Calculated properties

Sr4NaB3N6 [Im-3m] | r2SCAN meta-GGA | rms displacement along one axis at 298 K (Na) 0.091 Å | rms displacement along one axis at 298 K (Sr) 0.093 Å | rms displacement along one axis at 298 K (B) 0.085 Å | rms displacement along one axis at 298 K (N) 0.100 Å
ScCoSr2PO3 [P4/nmm] | r2SCAN meta-GGA | rms displacement along one axis at 298 K (Sr) 0.087 Å | rms displacement along one axis at 298 K (Co) 0.074 Å | rms displacement along one axis at 298 K (Sc) 0.068 Å | rms displacement along one axis at 298 K (P) 0.076 Å | rms displacement along one axis at 298 K (O) 0.113 Å
MoSnScO6 [P42nm] | r2SCAN+U | rms displacement along one axis at 298 K (Sc) 0.067 Å | rms displacement along one axis at 298 K (Sn) 0.057 Å | rms displacement along one axis at 298 K (Mo) 0.055 Å | rms displacement along one axis at 298 K (O) 0.074 Å
NiTi2O10P2 [P21/c] | r2SCAN+U | rms displacement along one axis at 298 K (Ni) 0.070 Å | rms displacement along one axis at 298 K (Ti) 0.063 Å | rms displacement along one axis at 298 K (P) 0.061 Å | rms displacement along one axis at 298 K (O) 0.086 Å
FrK4F5 [C2/m] | r2SCAN meta-GGA | rms displacement along one axis at 298 K (Fr) 0.132 Å | rms displacement along one axis at 298 K (K) 0.135 Å | rms displacement along one axis at 298 K (F) 0.147 Å
MnPrGeO5 [P-1] | r2SCAN+U | rms displacement along one axis at 298 K (Pr) 0.070 Å | rms displacement along one axis at 298 K (Mn) 0.067 Å | rms displacement along one axis at 298 K (Ge) 0.064 Å | rms displacement along one axis at 298 K (O) 0.083 Å
melilite-type MnSr2Ge2O7 | r2SCAN+U | rms displacement along one axis at 298 K (Sr) 0.109 Å | rms displacement along one axis at 298 K (Mn) 0.097 Å | rms displacement along one axis at 298 K (Ge) 0.085 Å | rms displacement along one axis at 298 K (O) 0.125 Å
CdNa2TeS [P3m1] | r2SCAN+rVV10 | rms displacement along one axis at 298 K (Na) 0.155 Å | rms displacement along one axis at 298 K (Cd) 0.132 Å | rms displacement along one axis at 298 K (Te) 0.121 Å | rms displacement along one axis at 298 K (S) 0.123 Å
SnSi2O6 [C2/c] | r2SCAN meta-GGA | rms displacement along one axis at 298 K (Sn) 0.061 Å | rms displacement along one axis at 298 K (Si) 0.065 Å | rms displacement along one axis at 298 K (O) 0.085 Å
double perovskite TaCrCa2O6 | r2SCAN+U | rms displacement along one axis at 298 K (Ca) 0.080 Å | rms displacement along one axis at 298 K (Cr) 0.052 Å | rms displacement along one axis at 298 K (Ta) 0.051 Å | rms displacement along one axis at 298 K (O) 0.076 Å
lonsdaleite germanium | r2SCAN meta-GGA | rms displacement along one axis at 298 K (Ge) 0.084 Å
NbSmSr2O6 [P21/c] | r2SCAN meta-GGA | rms displacement along one axis at 298 K (Sr) 0.090 Å | rms displacement along one axis at 298 K (Sm) 0.068 Å | rms displacement along one axis at 298 K (Nb) 0.060 Å | rms displacement along one axis at 298 K (O) 0.095 Å
Ba2VSe4 [P21/m] | r2SCAN+rVV10 | rms displacement along one axis at 298 K (Ba) 0.123 Å | rms displacement along one axis at 298 K (V) 0.109 Å | rms displacement along one axis at 298 K (Se) 0.126 Å
PdCuP2O7 [C2/c] | r2SCAN meta-GGA | rms displacement along one axis at 298 K (Cu) 0.088 Å | rms displacement along one axis at 298 K (Pd) 0.078 Å | rms displacement along one axis at 298 K (P) 0.075 Å | rms displacement along one axis at 298 K (O) 0.100 Å
Ba(OH)Cl [Pnma] | r2SCAN meta-GGA | rms displacement along one axis at 298 K (Ba) 0.116 Å | rms displacement along one axis at 298 K (O) 0.125 Å | rms displacement along one axis at 298 K (H) 0.182 Å | rms displacement along one axis at 298 K (Cl) 0.131 Å
AgZr2 [I4/mmm] | r2SCAN meta-GGA | rms displacement along one axis at 298 K (Zr) 0.081 Å | rms displacement along one axis at 298 K (Ag) 0.112 Å
NiZrGe [Pnma] | r2SCAN meta-GGA | rms displacement along one axis at 298 K (Zr) 0.064 Å | rms displacement along one axis at 298 K (Ni) 0.075 Å | rms displacement along one axis at 298 K (Ge) 0.067 Å
CdK2P2O7 [C2/c] | r2SCAN meta-GGA | rms displacement along one axis at 298 K (K) 0.130 Å | rms displacement along one axis at 298 K (Cd) 0.090 Å | rms displacement along one axis at 298 K (P) 0.084 Å | rms displacement along one axis at 298 K (O) 0.116 Å
AlMn2Si [I4/mmm] | r2SCAN meta-GGA | rms displacement along one axis at 298 K (Mn) 0.071 Å | rms displacement along one axis at 298 K (Al) 0.071 Å | rms displacement along one axis at 298 K (Si) 0.071 Å
MgSO4·5H2O [P-1] | r2SCAN+rVV10 | rms displacement along one axis at 298 K (Mg) 0.109 Å | rms displacement along one axis at 298 K (H) 0.189 Å | rms displacement along one axis at 298 K (S) 0.099 Å | rms displacement along one axis at 298 K (O) 0.135 Å
strontium metagermanate [Pm-3m] | r2SCAN meta-GGA | rms displacement along one axis at 298 K (Sr) 0.067 Å | rms displacement along one axis at 298 K (Ge) 0.050 Å | rms displacement along one axis at 298 K (O) 0.082 Å
lithium tetrabromozincate [Pnma] | r2SCAN meta-GGA | rms displacement along one axis at 298 K (Li) 0.210 Å | rms displacement along one axis at 298 K (Zn) 0.145 Å | rms displacement along one axis at 298 K (Br) 0.146 Å
YCrTeO6 [P-31c] | r2SCAN+U | rms displacement along one axis at 298 K (Y) 0.067 Å | rms displacement along one axis at 298 K (Cr) 0.059 Å | rms displacement along one axis at 298 K (Te) 0.054 Å | rms displacement along one axis at 298 K (O) 0.075 Å
NiAs-type SnIr | r2SCAN meta-GGA | rms displacement along one axis at 298 K (Ir) 0.075 Å | rms displacement along one axis at 298 K (Sn) 0.078 Å